With AM05, we obtain for tetragonal Ba<sub>4</sub>Hf<sub>2</sub>OS<sub>11</sub>Zr<sub>2</sub> in I4/mmm, no. 139 (remark: doubtful: it includes the strain energy of another functional's geometry) a mixing energy relative to Ba<sub>2</sub>HfZrO<sub>6</sub> and Ba<sub>2</sub>HfZrS<sub>6</sub> in the P4/mmm structure of 8.512 meV atom⁻¹.